According to r2SCAN+rVV10, a neutral vacancy on the Ga sublattice in tetragonal GaCo2Y2 (space group P4/mbm) (30-atom cell, chemical potentials of the pure elements) has a formation energy of 2.5 eV.
At the r²SCAN level, a neutral As vacancy (8-fold site) in RbK3Cu2As2 (space group Pm) (32-atom cell, from the pure elements) (remark: doubtful: a label or description may not fit the structure that was computed) shows a formation energy of 3.9 eV.